First-principles data

According to transition-state theory on HSE06-D3(BJ)//r2SCAN+rVV10, MoCl5 adsorbed on a full inhibitor layer of aniline (bound by aniline + OH* → C6H6N* + H2O; 4.2 per nm²) on Cu2O(100) with 5.6 bridging OH per nm² (a model of copper's native oxide) (1.43 nm² cell, gas at 10 Pa) (remark: not checked against measurements; its electronic state is in doubt; the adsorbed precursor is ionized, so this holds only at about one per cell; with estimated vibrations) has a log10 of the equilibrium fractional coverage by the intact molecule, ignoring reactions (400 °C) of -7.6.